Calculated properties

1. tetragonal ZrO2(100)/Cr2O3(01-12) heterojunction, lattice match 2: r2SCAN+rVV10 with HSE06 band edges valence band offset (ZrO2 relative to Cr2O3) -0.789 eV, conduction band offset (ZrO2 relative to Cr2O3) 0.358 eV
2. Hg4Al6Te13 (mercury aluminum telluride) in I-43m: r2SCAN+rVV10 formation energy from the elements -0.24 eV/atom
3. Ir-Zn-Ga-Al compound Ir5Zn2GaAl2 in P4/mmm: DFT-PBEsol shear modulus μ 115 GPa, Young's modulus E 299 GPa
4. Ta4Ni3B2 (tantalum nickel boride) in P-62m, (10-10)-oriented surface: DFT-r2SCAN surface energy 1.79 J/m^2
5. PaSb in Pm-3m: r2SCAN+rVV10 V/N 26.5 Å³/atom
6. Hf in Cu: DFT-r2SCAN SFE slope dγ_SF/dc -1.24 mJ/m² per at.%, stacking fault energy of the pure metal 51.1 mJ/m², solute relaxation volume 10.8 Å^3
7. Ti3P (titanium phosphide) in Cmcm: DFT-PBEsol net magnetization 0.00 μB/atom
8. Mo(100)/CrO2(100): r2SCAN+rVV10 W_sep 3.75 J/m^2, minimum interfacial distance 1.88 Å, contact potential difference V_CPD -2.39 eV
9. AlP(110)/Dy interface: DFT-r2SCAN specific interface energy γ_i -2.36 J/m^2
10. Hf6NiAlSb (hafnium nickel aluminum antimonide) in I4cm: DFT-r2SCAN ρ 11.78 g/cm3, ΔE vs. competing phases 73 meV per atom, cohesive energy 5.83 eV/atom, density of states at the Fermi level 0.97 per eV per atom
11. ZrN(100)/GaF3(11-20): r2SCAN+rVV10 (remark: this method failed a lab check: work of separation) W_sep 1.85 J/m^2
12. P63mc CdBr2(0001) [4H polytype] on F-43m BeTe(111)B: r2SCAN+rVV10 W_sep 0.319 J/m^2, minimum interfacial distance 2.31 Å, interface dipole (ID) -1.39 eV